alpha-quartz SiO2 (space group P3221), Al on Si's site next to interstitial K, charge 0, C1 symmetry; RPBE at r2SCAN's lattice; average Al–O bond length over 3 bonds to the defect Al 1.738 Å